Computed values

Cu3AsTe4 (P-43m), (1 1 0)-oriented surface, slab: large; RPBE; RPBE ΔE_ads(*Cl): 0.10 eV
Fe3Ni3Pt2 (Pmmm), (1 1 2)-oriented surface; DFT-r2SCAN; work function φ: 5.00 eV
Sr7Cu44As23 (Fm-3m); DFT-r2SCAN; net magnetization: 0.00 μB/atom
CaZrGeO5 (P-1); DD-RSH-CAM with spin-orbit coupling; calculated DD-RSH-CAM direct–fundamental gap difference Eg,dir − Eg: 0.07 eV
ScAl7C32N16H32Br24 (C2); r2SCAN+D4; formation energy from the elements: -0.41 eV/atom
LiNbO3-type zinc metatitanate, (11-20)-oriented surface; DFT-r2SCAN; γ_surf: 1.35 J/m²
Y2Ir6B (Fm-3m); DFT-r2SCAN; ρ_calc: 16.15 g cm⁻³; formation energy with respect to competing phases: -9 meV per atom; cohesive energy: 7.06 eV/atom; electronic density of states at the Fermi level N(EF): 0.40 per eV per atom
AgHgSbSe2 (P21/m), start: HSE06; GW (G₀W₀@HSE06); calculated energy gap: 0.72 eV
Er2FeSi2 (C2/m); DFT-r2SCAN (remark: 4f moments left out); net magnetization: 0.00 μB/atom
Ba2TiS4 (Pnma); DFT-r2SCAN; ρ_calc: 3.83 g cm⁻³; formation energy with respect to competing phases: -15 meV per atom; cohesive energy: 5.05 eV/atom
In6Sn7 (R-3m), (11-26)-oriented surface; RPBE; γ_surf: 0.21 J/m²
calcio-olivine (dicalcium silicate), ion: Cu, by: interstitial, directions: 1; a learned potential (on structures that it relaxed and DFT didn't); MLFF-predicted migration energy Em of Cu_i along the easiest route: 0.307 eV
InI (Cmcm); r2SCAN+rVV10; formation energy from the elements: -0.52 eV/atom; vs expt.: formation enthalpy -116.3 kJ/mol (298 K)
Mg4TeSe3 (P-43m); DFT-HSE06; net magnetization: 0.00 μB/atom
TbCoC2 (Amm2); DFT-r2SCAN; cell volume per atom: 12.0 Å3/atom
Ca8La8CdCo7Nb8O48 (P1); r2SCAN+U; bulk modulus K: 157 GPa
Al4SnBi2Te (I-42m); r2SCAN+rVV10; G-modulus: 26 GPa; Young's modulus: 66 GPa
Sc4AsSe4 (I4/m), (001) surface; RPBE; RPBE ΔE_ads(*N): 0.58 eV
Sr8Sb5I (I-4); G0W0 with spin-orbit coupling; calculated energy gap: 2.05 eV
LuTa3O9 (P21/m); DFT-HSE06; formation energy from the elements: -3.12 eV/atom
Hf2Zn (I4/mmm), (0 0 1)-oriented surface; RPBE; RPBE ΔE_ads(*H): -0.63 eV
YIn3S6 (P21/m); r2SCAN+rVV10, quasi-harmonic to first order; mean linear thermal expansion coefficient at 300 K from r2SCAN: 11.4 ×10⁻⁶ K⁻¹; mean linear CTE (300–1000 K, r2SCAN): 12.1 ×10⁻⁶ K⁻¹; r2SCAN Grüneisen parameter γ at 300 K: 1.41; r2SCAN thermal pressure coefficient at 300 K: 2.49 MPa/K
PbTiO4 (I41md); evGW0 from r2SCAN; smallest direct gap from eigenvalue self-consistent GW0: 2.59 eV
Y5CuTe4 (I4/m), (0 0 1)-oriented surface; r2SCAN+rVV10; γ_surf: 0.66 J/m²
ScSiS3 (P-31m); DFT-r2SCAN; G-modulus: 15 GPa; Young's modulus: 38 GPa
Ti2Sn3O10 (Cmm2); HSE06 with spin-orbit coupling where it matters, at 300 K; HSE06 electron DOS mass: 1.37 m_0
VMn3P4 (Pm); DFT-r2SCAN; largest site-resolved magnetic moment: 2.73 μ_B; net magnetization: 0.00 T; absolute spin polarisation at the Fermi level: 0.00 %; energy gain of the FM state over the most stable alternative spin configuration: -34 meV per magnetic atom
CsPd2F5 (Imma); DFT-r2SCAN; ρ_calc: 5.32 g cm⁻³; formation energy with respect to competing phases: -9 meV per atom; cohesive energy: 3.54 eV/atom
MoGeSi (P4/nmm); DFT-r2SCAN; bulk modulus K: 185 GPa
LaNiGeH (P4/nmm), (001) surface, no spin; DFT-r2SCAN; γ_surf: 1.08 J/m²
Li2ZrS3 (C2/m); r2SCAN+rVV10; formation energy from the elements: -1.75 eV/atom
tetragonal chromium monoboride (I41/amd), face: (0 0 1), rich: B; DFT-PBEsol; surface energy of the most stable (001) termination in the B-rich limit: 3.68 J/m²